Crystal, Space group, System, Functional, Remark, Result
CsHg4Y, P6/mmm, -, r²SCAN, -, total magnetic moment per atom 0.0 Bohr magnetons per atom
cubic lanthanum oxyfluoride, F-43m, -, G0W0 with the Bethe-Salpeter equation (from r2SCAN), -, theoretical G0W0+BSE optical gap 6.92 eV; lowest G₀W₀-BSE excitation energy at Q = 0 6.92 eV; theoretical binding energy of the exciton associated with the optical gap 0.66 eV
Al4CaSc5, P4/mmm, -, r²SCAN, -, calculated density 2.85 g/cc; formation energy with respect to competing phases 63 meV atom⁻¹; cohesion energy 3.99 eV/atom; density of states at the Fermi energy 0.45 per eV per atom
CoH6MgNa, F-43m, -, r²SCAN, without LO-TO splitting, highest-frequency Γ mode without LO–TO splitting 2077 cm⁻¹
AlLi3, I4/mmm, -, GGA-PBEsol, -, volume 17 Å³/atom
AuRb2Tl, Fm-3m, "wavelength: 633, thickness: 10", GGA-PBEsol, -, lowest plasma energy E_p over electric-field directions 4.45 eV; ratio of the second-largest to the largest principal plasma energy 1; optical transmission window width above the lowest-energy plasmon 0.31 eV; R(633 nm) 74 %; localized surface plasmon resonance quality factor −ε_1/ε_2 at 633 nm 3.01; CIELAB lightness 54
CuTeTl, P213, -, r²SCAN, -, total magnetic moment per atom 0.0 Bohr magnetons per atom
AuNbZr2, P42/mmc, -, LDA, -, calculated density 10.49 g/cc; density of states at the Fermi energy 0.59 per eV per atom